Relaxed structures from a DFT study of a C vacancy near the interface of Al2O3 on 4H-SiC(0001)

They can include metastable forms and reference structures, such as a clean host or a free molecule. Learned potentials proposed many of the starting structures, and made any amorphous part.

A periodic cell (Al100C149H8O162Si150), relaxed in HSE06:
569
Lattice="10.6706 11.0892 0 -11.5242 11.0892 0 0.2194 0.2714 24.2736" pbc="T T T"
C -3.358 11.883 0.127
C 7.742 11.883 0.127
C -0.779 3.08 0.231
C -3.789 3.746 0.218
C -4.618 6.654 0.231
C 0.428 8.207 0.208
C -5.52 9.623 0.191
C 5.576 9.624 0.186
C -1.212 14.172 0.223
C -4.223 14.833 0.221
C -7.253 15.524 0.188
C 3.849 15.526 0.18
C -5.052 17.742 0.234
C -0.001 19.295 0.21
C 0.047 0.087 0.293
C -7.676 7.514 0.285
C 3.419 7.514 0.288
C -2.428 8.909 0.258
C -8.519 10.476 0.279
C 2.58 10.479 0.275
C -0.38 11.178 0.289
C -6.36 12.604 0.327
C 4.742 12.607 0.316
C -2.858 19.998 0.258
C 2.205 2.334 0.38
C 1.281 5.234 0.372
C -1.644 5.977 0.433
C 1.779 13.425 0.367
C 0.853 16.324 0.367
C -2.077 17.066 0.432
Si -2.498 2.518 0.798
Si -6.365 6.19 0.775
Si 4.726 6.188 0.78
Si -4.21 8.398 0.802
Si 6.883 8.398 0.799
Si -5.049 11.351 0.813
Si 6.05 11.352 0.808
Si -2.929 13.608 0.797
Si 5.176 14.359 0.848
Si 0.45 1.837 0.891
Si -3.371 5.448 0.912
Si 1.693 7.013 0.874
Si -7.184 9.207 0.913
Si 3.912 9.208 0.909
Si -10.233 9.896 0.889
Si 0.866 9.898 0.884
Si -2.106 10.679 0.859
Si 8.991 10.677 0.861
Si 0.022 12.931 0.878
Si -5.928 14.357 0.856
Si -3.806 16.535 0.913
Si 1.267 18.103 0.87
Si 2.625 4.054 1.012
Si -1.19 7.698 0.993
Si -8.043 12.158 0.994
Si 3.058 12.162 0.98
Si 2.2 15.144 0.999
Si -1.621 18.787 0.994
Si -0.398 4.739 1.063
Si -0.829 15.83 1.056
C -2.503 2.521 2.729
C -6.364 6.227 2.712
C 4.724 6.224 2.717
C -4.193 8.437 2.722
C 6.898 8.437 2.718
C -5.062 11.386 2.731
C 6.037 11.385 2.726
C -2.933 13.612 2.728
C 0.484 1.802 2.784
C -3.367 5.474 2.797
C 1.74 6.968 2.779
C -1.219 7.707 2.846
C -7.211 9.205 2.786
C 3.884 9.206 2.78
C -10.189 9.923 2.78
C 0.909 9.929 2.773
C -2.082 10.669 2.755
C 9.016 10.666 2.759
C -8.058 12.147 2.836
C 3.045 12.154 2.819
C 0.055 12.901 2.768
C -5.931 14.359 2.761
C 5.174 14.362 2.751
C 2.185 15.12 2.843
C -3.803 16.56 2.797
C 1.317 18.058 2.776
C -1.651 18.795 2.847
C 2.609 4.027 2.859
C -0.385 4.742 2.893
C -0.816 15.834 2.885
Si -1.235 1.301 3.397
Si -2.106 4.233 3.438
Si -5.081 5 3.392
Si 3.034 5.764 3.43
Si -2.935 7.207 3.42
Si -5.912 7.949 3.366
Si 5.177 7.947 3.363
Si -8.914 8.691 3.415
Si 2.18 8.691 3.409
Si -0.804 9.442 3.414
Si -3.786 10.162 3.381
Si 7.309 10.16 3.379
Si -6.758 10.911 3.42
Si 4.338 10.912 3.41
Si -9.775 11.645 3.423
Si 1.326 11.661 3.397
Si -1.662 12.394 3.39
Si -4.64 13.118 3.37
Si 6.46 13.117 3.365
Si -7.62 13.879 3.444
Si 3.483 13.886 3.427
Si -2.537 15.325 3.436
Si -5.518 16.087 3.399
Si 2.617 16.852 3.415
Si -3.372 18.292 3.412
Si -1.231 20.529 3.421
Si 0.903 3.51 3.468
Si 0.055 6.48 3.47
Si 0.478 14.607 3.454
Si -0.372 17.57 3.463
C -1.232 1.298 5.296
C 0.906 3.507 5.341
C -2.093 4.243 5.322
C -5.072 5.004 5.289
C 3.026 5.753 5.329
C 0.053 6.473 5.346
C -2.925 7.217 5.317
C 5.17 7.947 5.271
C -5.912 7.953 5.278
C -8.907 8.689 5.308
C 2.182 8.693 5.298
C -0.798 9.446 5.298
C -3.789 10.164 5.279
C 7.305 10.16 5.279
C -6.772 10.909 5.305
C 4.322 10.909 5.294
C -9.768 11.643 5.31
C 1.335 11.675 5.27
C -1.658 12.395 5.29
C -4.648 13.122 5.278
C 6.451 13.119 5.272
C -7.631 13.871 5.325
C 3.478 13.883 5.305
C 0.482 14.614 5.326
C -2.525 15.339 5.322
C -5.518 16.091 5.299
C 2.62 16.84 5.307
C -0.371 17.567 5.337
C -3.372 18.3 5.304
C -1.228 20.528 5.308
Si 0.476 1.779 5.939
Si 2.61 4.017 5.948
Si -3.363 5.491 5.929
Si -6.342 6.236 5.926
Si 4.734 6.237 5.94
Si -4.208 8.446 5.931
Si 6.87 8.441 5.92
Si -7.194 9.181 5.927
Si 3.893 9.178 5.915
Si 0.914 9.953 5.881
Si -2.088 10.666 5.913
Si 9.007 10.662 5.92
Si -5.066 11.395 5.916
Si 6.027 11.393 5.91
Si -8.058 12.138 5.929
Si 3.044 12.156 5.901
Si 0.053 12.89 5.915
Si -2.95 13.614 5.926
Si 8.148 13.609 5.926
Si -5.919 14.362 5.926
Si 5.188 14.367 5.914
Si 2.193 15.112 5.93
Si -0.81 15.84 5.943
Si -3.807 16.579 5.931
Si 1.338 18.058 5.947
Si -1.663 18.801 5.93
Si 0.482 21.006 5.934
Si -0.382 4.74 5.951
Si 1.743 6.984 5.973
Si -1.211 7.723 5.953
C 0.933 10.005 7.723
C 0.48 1.77 7.82
C 2.605 4.013 7.832
C -0.382 4.732 7.83
C -3.345 5.498 7.809
C 4.722 6.238 7.834
C -1.184 7.733 7.848
C -4.2 8.444 7.825
C 6.862 8.437 7.807
C -7.194 9.179 7.822
C 3.883 9.176 7.806
C -2.087 10.662 7.795
C 9.004 10.657 7.804
C -5.073 11.389 7.8
C 6.015 11.385 7.795
C -8.058 12.136 7.81
C 3.052 12.171 7.777
C 0.055 12.904 7.794
C -2.954 13.613 7.814
C 8.142 13.604 7.813
C -5.919 14.364 7.814
C 5.194 14.373 7.8
C 2.193 15.11 7.815
C -0.812 15.842 7.824
C -3.803 16.583 7.814
C 4.333 17.322 7.815
C 1.338 18.047 7.83
C -1.663 18.801 7.807
C 0.488 20.992 7.817
C 1.724 6.99 7.876
Si -0.818 2.99 8.432
Si 4.315 4.501 8.449
Si 8.568 8.93 8.438
Si 2.635 10.457 8.392
Si -0.376 11.179 8.38
Si -3.377 11.878 8.435
Si 7.708 11.873 8.436
Si -6.345 12.63 8.425
Si 4.757 12.644 8.411
Si -9.335 13.365 8.45
Si 1.77 13.385 8.427
Si -1.243 14.109 8.425
Si 3.907 15.595 8.435
Si -2.097 17.084 8.445
Si -0.801 22.214 8.434
Si 1.313 5.235 8.478
Si -1.638 5.996 8.456
Si -4.623 6.715 8.457
Si 6.434 6.715 8.464
Si 3.42 7.463 8.485
Si 0.52 8.357 8.5
Si -2.479 8.925 8.468
Si -5.481 9.665 8.465
Si 5.583 9.66 8.454
Si -8.479 10.412 8.453
Si -4.217 14.87 8.459
Si 6.894 14.873 8.454
Si 0.901 16.324 8.458
Si 3.047 18.545 8.456
Si 0.047 19.268 8.452
C -0.846 2.921 10.309
C -1.645 5.925 10.318
C -4.617 6.694 10.34
C 6.403 6.703 10.349
C 8.552 8.924 10.315
C 2.625 10.447 10.284
C -0.366 11.129 10.258
C -3.383 11.847 10.33
C 7.67 11.844 10.332
C -6.339 12.631 10.296
C 4.742 12.639 10.282
C 1.771 13.381 10.335
C -1.251 14.075 10.303
C -7.216 15.569 10.342
C 3.903 15.579 10.33
C -2.092 17.091 10.316
C 0.052 19.243 10.346
C -0.799 22.176 10.316
C 1.29 5.125 10.372
C 3.287 7.448 10.386
C -2.384 8.865 10.351
C -5.463 9.642 10.372
C 5.548 9.633 10.36
C -8.471 10.408 10.356
C -9.328 13.338 10.357
C -4.203 14.878 10.375
C 6.889 14.867 10.368
C 0.893 16.297 10.366
C 3.038 18.531 10.354
Si 0.911 9.814 10.663
Si 0.472 1.724 10.898
Si -0.438 4.633 10.931
Si 3.82 9.155 10.938
Si -2.06 10.62 10.887
Si 8.987 10.637 10.902
Si 3.05 12.161 10.931
Si 0.055 12.847 10.873
Si -2.959 13.578 10.886
Si 8.107 13.559 10.894
Si 5.188 14.346 10.913
Si -5.905 14.352 10.92
Si 2.197 15.098 10.938
Si -0.852 15.815 10.936
Si 4.347 17.308 10.941
Si 2.617 3.967 10.955
Si -3.319 5.515 11.036
Si 4.672 6.228 10.954
Si -4.155 8.394 11.003
Si 6.845 8.414 10.998
Si -7.189 9.158 10.959
Si -5.098 11.379 10.978
Si 5.949 11.365 10.966
Si -8.026 12.137 10.955
Si -3.772 16.635 11.036
Si 1.329 18.009 10.965
Si -1.679 18.807 10.958
Si 0.489 20.955 10.951
Si 1.494 6.823 11.094
Si -1.064 7.526 11.092
O 0.884 9.341 12.251
H 0.072 12.785 12.347
H 0.495 1.688 12.373
H 4.668 6.2 12.444
H 4.315 17.277 12.432
O -0.552 4.612 12.515
O -2.013 10.694 12.522
O 9.069 10.72 12.535
O -0.975 15.74 12.518
O 2.786 3.971 12.632
O -4.178 8.269 12.6
O 6.894 8.295 12.596
O 3.707 9.249 12.594
O -7.312 9.263 12.607
O 5.721 11.422 12.595
O -5.32 11.458 12.614
O -7.876 12.23 12.632
O 3.183 12.244 12.611
O -3.062 13.499 12.552
O 7.994 13.509 12.558
O -5.9 14.27 12.591
O 5.177 14.269 12.585
O 2.353 15.108 12.621
O 1.416 17.961 12.629
O -1.786 18.984 12.611
O 0.475 20.765 12.596
O -3.127 5.677 12.666
O 1.837 6.715 12.72
O -1.381 7.804 12.706
O -3.561 16.817 12.658
Al -6.835 10.834 13.475
Al 4.215 10.829 13.457
Al -7.485 13.982 13.546
Al 3.589 13.994 13.544
Al -3.432 18.51 13.547
Al -3.009 7.389 13.571
Al 2.022 8.437 13.6
Al -1.755 4.056 13.663
Al -0.977 9.396 13.669
Al -1.937 12.112 13.712
Al -4.607 13.407 13.728
Al 6.465 13.429 13.742
Al -2.153 15.146 13.67
Al 1.59 19.574 13.673
Al -1.375 20.51 13.686
Al 9.121 12.105 13.751
Al 2.562 5.397 13.936
Al 2.13 16.51 13.926
O -0.783 2.581 14.14
O -1.173 13.675 14.13
O -0.545 11.092 14.296
O 10.457 11.093 14.416
O -3.37 3.744 14.59
O -2.429 8.922 14.63
O -8.372 10.12 14.596
O 2.687 10.164 14.551
O -3.533 12.089 14.596
O 7.509 12.091 14.592
O -6.381 13.015 14.627
O 4.695 13.025 14.622
O -3.776 14.831 14.572
O -2.838 19.981 14.613
O 3.942 4.374 14.727
O 2.921 7.094 14.725
O 0.487 8.78 14.681
O 3.506 15.477 14.725
O 2.451 18.168 14.726
O 0.051 19.869 14.773
Al -10.022 11.005 14.864
Al 1.11 11.077 14.897
O -9.52 12.718 14.885
O 1.614 12.784 14.908
O 1.271 4.513 14.959
O 0.841 15.641 14.954
Al 0.699 2.767 15.053
O -1.335 5.173 15.055
O 5.124 10.449 15.12
O -5.941 10.462 15.139
Al 0.285 13.897 15.067
O -1.752 16.268 15.059
O -3.887 17.89 15.238
O -3.457 6.8 15.252
Al -3.141 5.11 15.724
Al -3.568 16.204 15.711
Al -4.399 11.172 15.775
Al 6.658 11.163 15.77
Al 0.142 5.459 15.963
Al 3.79 9.611 16.038
Al -0.286 16.571 15.98
Al -7.275 9.608 16.061
Al -2.951 8.379 16.23
Al -6.775 12.452 16.242
Al 4.291 12.461 16.234
Al -3.379 19.461 16.218
Al -7.086 15.469 16.414
Al 4.008 15.471 16.413
Al 2.828 7.159 16.472
Al 0.366 8.616 16.525
Al 2.409 18.246 16.483
O -0.139 2.384 16.644
O 0.953 6.89 16.56
O -10.519 10.653 16.624
O 0.553 10.677 16.606
O -0.569 13.478 16.638
O 0.54 17.978 16.613
Al -0.056 19.706 16.602
O -6.569 8 16.826
O 4.497 8.02 16.85
O -8.788 8.874 16.849
O 2.27 8.884 16.8
O 5.794 15.45 16.756
O -5.297 15.452 16.751
O -3.734 10.008 16.906
O 7.353 10.005 16.891
O -5.114 12.466 16.885
O 5.952 12.458 16.884
O -7.622 11.111 17.025
O 3.438 11.115 16.997
O -1.379 8.468 17.131
O -7.471 13.848 17.134
O 3.611 13.855 17.135
O -1.823 19.545 17.151
O -2.219 5.054 17.322
O 3.24 5.527 17.255
O -2.644 16.15 17.317
O 2.819 16.616 17.262
Al 0.234 0.929 17.556
O 0.344 4.707 17.632
Al -0.201 12.039 17.581
O -0.082 15.79 17.636
O -3.803 7.446 17.717
Al -4.678 14.03 17.697
Al 6.415 14.019 17.69
O -4.245 18.533 17.712
Al -1.061 3.563 17.752
Al -1.49 14.658 17.753
Al -9.174 10.431 17.853
Al 1.896 10.417 17.852
O -2.996 13.717 18.099
O 8.099 13.704 18.078
Al -5.469 7.779 18.206
Al 5.618 7.786 18.207
Al 1.879 5.153 18.414
Al -2.465 6.461 18.363
O -9.682 12.172 18.376
O 1.413 12.163 18.383
Al 1.451 16.249 18.416
Al -2.898 17.559 18.359
O -1.451 11.224 18.542
O 9.654 11.228 18.541
O 0.583 9.077 18.632
Al -8.252 13.187 18.574
Al 2.841 13.185 18.576
O 0.151 20.143 18.63
Al -3.972 10.309 18.688
Al 7.13 10.31 18.678
O -5.55 9.476 18.896
O 5.555 9.479 18.9
Al -1.196 9.061 18.96
Al -1.628 20.145 18.975
O -0.478 2.629 19.248
O 2.369 3.541 19.2
O -0.887 13.694 19.23
O 1.941 14.63 19.202
O -8.397 9.982 19.346
O 2.722 9.956 19.314
O -1.282 7.233 19.409
Al -2.38 12.545 19.404
Al 8.721 12.548 19.398
O -5.369 14.548 19.362
O 5.735 14.545 19.359
O -1.716 18.319 19.417
O -5.737 6.456 19.517
O 5.351 6.46 19.519
O 6.941 11.9 19.546
O -6.928 12.271 19.485
O 4.168 12.268 19.48
O -2.9 9.302 19.612
O 8.197 9.306 19.615
O -4.157 11.898 19.552
O 1.696 6.424 19.676
Al -6.79 10.461 19.679
Al 4.312 10.461 19.674
O 1.268 17.514 19.683
O -2.967 5.507 19.773
Al 1.777 8.421 19.845
O -3.403 16.6 19.768
Al 1.354 19.507 19.844
Al -4.625 5.111 19.95
Al -5.059 16.205 19.951
Al 1.003 2.837 20.123
Al 0.579 13.926 20.126
Al -5.616 13.141 20.461
Al 5.489 13.137 20.455
O -7.725 8.119 20.623
O 3.356 8.111 20.642
Al -1.665 6.295 20.924
Al -2.104 17.382 20.926
O -0.893 9.696 20.973
O -1.317 20.782 20.973
Al -6.668 6.886 21.063
Al 4.424 6.885 21.068
O -10.012 12.458 21.053
O 1.09 12.458 21.052
O 0.684 4.18 21.203
O -1.911 12.245 21.204
O 9.185 12.239 21.202
O 0.244 15.27 21.198
Al 1.509 5.813 21.427
Al -2.583 9.189 21.413
Al 8.513 9.191 21.416
O -6.591 10.318 21.443
O 4.502 10.316 21.439
Al 1.076 16.901 21.429
O 1.365 9.119 21.524
Al -0.373 11.349 21.5
Al 10.722 11.35 21.503
O 0.942 20.179 21.528
O 3.422 5.465 21.612
O -7.11 13.643 21.616
O 3.995 13.642 21.609
O 2.996 16.558 21.608
O -0.068 6.855 21.725
O -2.815 7.4 21.712
O -0.507 17.935 21.73
O -3.25 18.491 21.716
O -4.651 5.145 21.787
O -4.324 13.43 21.793
O 6.779 13.431 21.79
O -5.085 16.237 21.788
O -5.369 7.872 21.86
O 5.722 7.873 21.861
O -1.846 4.702 22.021
O -3.837 10.358 21.971
O 7.258 10.359 21.971
O -2.285 15.79 22.018
Al -8.072 9.328 22.052
Al 3.022 9.328 22.057
Al -8.547 12.533 22.142
Al 2.558 12.535 22.136
Al -3.271 12.031 22.384
Al 7.828 12.031 22.384
Al -3.435 3.96 22.525
Al -0.013 8.54 22.526
Al -5.351 9.59 22.499
Al 5.743 9.592 22.496
Al -3.873 15.048 22.527
Al -0.442 19.619 22.529
Al -4.209 6.784 22.576
Al -7.586 15.153 22.632
Al 3.52 15.155 22.623
Al -4.643 17.875 22.579
Al -0.255 4.222 22.747
Al -0.692 15.316 22.743
O 2.762 10.968 23.049
O -7.559 8.063 23.148
O -1.746 9.145 23.134
O -8.339 10.964 23.052
O -2.173 20.236 23.134
O 2.608 2.818 23.199
O 1.224 5.272 23.232
O 3.531 8.061 23.153
O -11.14 11.444 23.154
O -0.047 11.439 23.15
O 2.185 13.912 23.186
O 0.793 16.361 23.227
H -6.166 12.872 23.508
H 4.943 12.875 23.496
H -1.372 6.293 23.619
H -1.811 17.387 23.618
